| Compound | Space group | Theory | Compression modulus [GPa] |
|---|---|---|---|
| BaSrSbBr | R3m | SevenNet-0 (machine-learned potential) | 24 |